First-principles data

r2SCAN meta-GGA run on m-HfO2, Cu_Hf defect, N↑ − N↓ equivalent to 2 μB at q = -1 and 1 μB at q = -2, higher-lying local minimum at q = -1 (remark: one vibration describes it poorly; such values missed their lab check) finished: effective phonon energy (charge -1, along the -1/-2 configuration coordinate) = 26 meV, Huang Rhys factor (charge -2, from the geometry of charge -1) = 49, effective phonon energy (charge -2, along the -1/-2 configuration coordinate) = 18 meV, emission width at 0 K (electron capture at charge -1) = 0.40 eV
r²SCAN+rVV10//rev-vdW-DF2 run on reaction Rh(CH2CHCCH2)(Cp)* → Rh(Cp)* + CH2CHCCH2* on Rh(111) (remark: the same calculation in rev-vdW-DF2 missed its lab check; the slab's lower magnetic state isn't used) finished: activation barrier from the adsorbed reactant = 0.09 eV
DFT (PBEsol) run on a (110) superlattice of perovskite SrTiO3 and BaTiO3, 1 and 1 cation planes in turn, stress-free, space group Pm, pseudocubic axes a ≤ b, single domain at 0 K and fixed strain (remark: the same calculation in r2SCAN+rVV10 missed its lab check; the cell is polar, so this may be a frozen ferroelectric's response; omits the quantum motion that keeps real SrTiO3 non-polar) finished: lowest principal static permittivity = 57.6, middle principal static permittivity = 108, highest principal static permittivity = 282
r²SCAN+rVV10 run on free-standing Hf0.5Zr0.5O2 slab (parent phase: monoclinic P21/c, orientation: (001), cation layers: 6), alternating Hf/Zr layers, NH substituted for O at 2 site(s) per 27 Å² cell on each side (remark: not checked against measurements; sensitive to the arrangement of H) finished: mean bond length of NH2 bound to 2 cations (at the face with the higher vacuum level) = 2.40 Å, mean Bader charge of NH2 bound to 2 cations (at the face with the higher vacuum level) = -0.69 e, mean bond length of O bound to 2 cations (at the face with the higher vacuum level) = 2.01 Å, mean Bader charge of O bound to 2 cations (at the face with the higher vacuum level) = -1.27 e, mean bond length of O bound to 3 cations (at the face with the higher vacuum level) = 2.07 Å, mean Bader charge of O bound to 3 cations (at the face with the higher vacuum level) = -1.29 e
r2SCAN meta-GGA run on GeO2/Ge(111) heterostructure, interface #1 (remark: one small model of the interface; the same calculation in HSE06 missed its lab check) finished: valence band offset (VBM of Ge less that of amorphous GeO2) = 2.64 eV, conduction band offset (CBM of amorphous GeO2 less that of Ge) = 1.04 eV
r²SCAN + Boltzmann transport with electron-phonon scattering run on Li2CdPb (Fm-3m, #225) (remark: this method missed its lab check) finished: phonon-limited resistivity at 295 K = 18.9 μΩ cm, electron mean free path at 295 K, as ρλ over the phonon-limited resistivity = 6.09 nm
optB88-vdW//r²SCAN+rVV10 run on Mo(110) (clean surface), Mo(CO)6 adsorbed on a full inhibitor layer of aniline (bound by aniline → C6H6N* + ½ H2; 2.6 per nm²), less one molecule per cell,, A = 1.54 nm² per cell (remark: not checked against measurements) finished: molecular adsorption energy (negative if bound) = -0.67 eV
r2SCAN meta-GGA run on amorphous In-Zn oxide (In:Zn = 5:1), O atom (bonded to 4 In; 2.94 Å from the defect) at interstitial H (charge -1; as a hydroxyl; nearest metals In at 2.6 Å, In at 2.7 Å, In at 2.8 Å, In at 2.9 Å and In at 2.9 Å) (remark: not checked against measurements; a learned potential made the glass; it may ionize in a larger cell; metals trap two of the electrons, and in HSE06 such forms are almost never as stable as charge +1; includes a lasting rearrangement of the glass; without the cell's charged background, about 0.2 eV higher per unit of positive charge; with the core hole its sign may differ) finished: initial-state O 1s binding-energy shift (relative to its element's mean in the defect-free film) = 0.32 eV, initial-state O 1s binding-energy shift (relative to the same atom without the defect) = -0.37 eV
DFT (PBEsol) run on Pca2₁ HfO2 with 3.12% Sr on cation sites, compensated by vacancies on 1.56% of O sites, (111) thin film under -1% epitaxial strain, equal biaxial, one Hf31SrO63 SQS supercell, single-domain, Cartesian 1 along the longest lattice vector of the polar cell, 3 along +P with fluorite as the zero of polarization (remark: not checked against measurements) finished: elastic constant C44 = 89 GPa, elastic constant C55 = 89 GPa, elastic constant C66 = 124 GPa
r2SCAN meta-GGA run on amorphous In-Zn-O with In:Zn = 1:3, O atom (bonded to 3 In and 1 Zn; 3.90 Å from the defect) at interstitial H (charge +1; as a hydroxyl; nearest metals Zn at 2.5 Å, In at 2.6 Å, Zn at 2.6 Å, Zn at 2.6 Å and Zn at 2.6 Å) (remark: not checked against measurements; a learned potential made the glass; without the cell's charged background, about 0.2 eV higher per unit of positive charge; with the core hole its sign may differ) finished: initial-state O 1s binding-energy shift (relative to its element's mean in the defect-free film) = -0.29 eV, initial-state O 1s binding-energy shift (relative to the same atom without the defect) = 0.07 eV
transition-state theory on r²SCAN+rVV10 run on OH-terminated amorphous SiO2 (4.1 OH nm⁻²), etch step (*O)2SiF2 + CHF3(g) → (*O)SiF3 + *OCHF2 (CHF3 breaking the Si-O back bond; once the site has reacted with 1 HF), central Si with r(Si–F) = 1.57, 1.58 Å and r(Si–O) = 1.60, 1.61 Å before reaction, scissile bond 1.61 Å, A_cell = 1.45 nm² (remark: this method missed its lab check on barriers; one patch of a glass that a learned potential made; one site of one small amorphous model; the saddle may be that of another motion; the surface is metastable, as it has a lower form) finished: log10 of the rate of crossing the barrier in s⁻¹ (from the gas at 1 Torr, per free site, 25 °C) = -31.6, log10 of the rate of crossing the barrier in s⁻¹ (from the gas at 1 Torr, per free site, 250 °C) = -17.5, log10 of the rate of crossing the barrier in s⁻¹ (from the gas at 1 Torr, per free site, 600 °C) = -9.8, log10 of the rate constant of crossing the barrier in s⁻¹ (from the adsorbed state, 25 °C) = -27.4, log10 of the rate constant of crossing the barrier in s⁻¹ (from the adsorbed state, 250 °C) = -10.7, log10 of the rate constant of crossing the barrier in s⁻¹ (from the adsorbed state, 600 °C) = -1.8
r²SCAN+rVV10 run on clean Ge(001)-2×1, reaction BH3(g) → BH2* + H* (dissociative adsorption; BH2 goes to the Ge atom and H to the Si atom) at the two atoms of one dimer (bare Ge and bare Si), 2.56 nm² cell (remark: not checked against measurements) finished: adsorption energy before reaction (negative if bound) = -1.80 eV
r²SCAN+rVV10 run on one adsorbed S atom on an Cu(111) substrate finished: distance to the nearest Cu atom (at its lowest site) = 2.21 Å, height above the clean surface's outermost atom (at its lowest site) = 1.65 Å, Bader charge (at its lowest site) = -0.64 e, magnitude of its Hirshfeld spin moment (at its lowest site) = 0.00 μB, energy in the hcp hollow less that in the fcc hollow = 0.040 eV
ωB97M-V/C-PCM//B3LYP-D4 run on aqueous cleavage of the Hf-N bond of Hf(NH2)3-NHHf(NH2)3 (a cluster model of a nitrogen-rich nitride of Hf) by HF2⁻, explicit solvation by 3 further H2O, 1 mol dm⁻³ etchant, mechanism in which the metal first coordinates the new ligand (remark: this method missed its lab check; the metal has fewer neighbors than in many solids, so may react far more easily than its film; the metal may hold too few waters; ωB97M-V's barriers on metals are below measured ones; forms with a further bridge, which can be much lower, were left out) finished: Gibbs energy barrier at 25 °C (largest rise from the reactants or any minimum reached first) = 68.2 kJ/mol, log10 of the Eyring rate per bond in s⁻¹ (25 °C, 1 mol/L of etchant) = 0.8
r2SCAN meta-GGA run on AlN (P63mc, #186), As solute atom at an Al lattice site near the I2 SF on (0001), charge state 0 finished: Bader charge of As (on the site nearest the fault plane) = 1.27 e, distance from As to its nearest atom (on the site nearest the fault plane) = 1.942 Å, Bader charge of As (far from the fault) = 1.31 e, distance from As to its nearest atom (far from the fault) = 1.944 Å, relaxation volume (far from the fault) = 7.4 Å³
optB88-vdW//rev-vdW-DF2 run on Ti(CH3CH(CH3)O)2(NH) adsorbed on N/Ti-terminated TiN(100) (remark: the same calculation in rev-vdW-DF2 missed its lab check) finished: formation energy (against Ti(s), CH4(g), H2O(g), NH3(g) and H2(g)) = -0.92 eV
r²SCAN+rVV10 run on monoclinic (P21/c) ZrO2 with Sc on 3.12% of the cation sites and Nb on 3.12% of the cation sites, stress-free, one quasi-random Zr30ScNbO64 cell finished: density = 5.800 g/cm³, effective polar phonon frequency = 348 cm-1
r2SCAN meta-GGA run on copper segregated at the Ru(0001)∥Ta-terminated WC-type TaN(0001) coincidence interface, 1 solute per 1.01 nm², 16:13 surface unit cell match, twist angle 13.9°, TaN strain 2.2% and 2.2% (remark: not checked against measurements; an idealized interface, with no sites tried inside the TaN; the host has moments that may be an artifact; the conductor would break within itself first) finished: free-surface segregation energy from a substitutional site in bulk Ru (negative if bound) (solute on the TaN fracture surface) = -1.14 eV
RPBE ΔSCF on r²SCAN+rVV10 geometries run on bare (110) face of RuAl, surface Ru atom (bonded to 6 Al and 4 Ru; level with the surface's top heavy atom; one of 8 alike) (remark: its lab check passed, but had no case like this) finished: core-level Ru 3d5/2 binding-energy shift (relative to the substrate's own line) = -0.14 eV
ωB97X-D3(BJ) run on gaseous Al(dmae)⁺, doublet, cation of: (2-dimethylaminoethoxo)aluminium finished: Hirshfeld charge on the Al atom = 0.67 e, Hirshfeld charge on the 2-dimethylaminoethoxo ligand = 0.33 e, Hirshfeld spin population on the Al atom = 0.84, Hirshfeld spin population on the 2-dimethylaminoethoxo ligand = 0.15
RPBE//r²SCAN+rVV10 run on MnCl2 (10-14), reaction Mn* + 2 Cl* + 2 CO(g) → Mn vacancy + MnCl2(CO)2(g) at a top Mn atom (originally bonded to 5 Cl), surface area of 1.58 nm² per cell (remark: not checked against measurements; another spin state is close in energy) finished: overall reaction energy per atom removed = 0.55 eV
rev-vdW-DF2//r²SCAN+rVV10 run on a-WO3 surface (4.1 OH nm⁻²) representing the native oxide of tungsten, ethanol adsorbed, A = 1.46 nm² per cell (remark: not checked against measurements; one patch of a glass that a learned potential made) finished: molecular adsorption energy (negative if bound) = -0.89 eV
LAK run on YRhSn (P-62m, #189), cell and coordinates from the r²SCAN meta-GGA finished: ballistic conductance per area (across the (0001) plane) = 0.483 ×10¹⁵ S/m², ballistic conductance per area (across the (10-10) plane) = 0.299 ×10¹⁵ S/m², ballistic conductance per area (across the (11-20) plane) = 0.304 ×10¹⁵ S/m², ballistic conductance per area (across the (10-11) plane) = 0.444 ×10¹⁵ S/m²
transition-state theory with Eckart tunneling on ωB97M-V//ωB97X-D3(BJ) run on gas-phase reaction MoOCl4 + B(OH)(OSiH3)2 → MoO(OB(OSiH3)2)Cl3 + HCl, second reactant: a molecular model of boron's hydroxyl; surface modeled: silica (remark: not checked against measurements) finished: log10 of the rate constant in cm³ molecule⁻¹ s⁻¹ (100 °C, high-pressure limit) = -18.8, log10 of the rate constant in cm³ molecule⁻¹ s⁻¹ (200 °C, high-pressure limit) = -18.1, log10 of the rate constant in cm³ molecule⁻¹ s⁻¹ (300 °C, high-pressure limit) = -17.7, log10 of the rate constant in cm³ molecule⁻¹ s⁻¹ (400 °C, high-pressure limit) = -17.3